Computed values

Within PET-MAD-S 1.6 (machine-learned potential), NaInS2 (No. 160) is found to have a G_VRH of 23.11 GPa, an E_Hill of 60.31 GPa, a C11 of 103.5 GPa, a C12 of 41.35 GPa, a C13 of 20.12 GPa and a C33 of 96.22 GPa.
Within OFR2, SrHg2Sn2 (No. 139) is found to have an average volume per atom of 27.8 Å3/atom.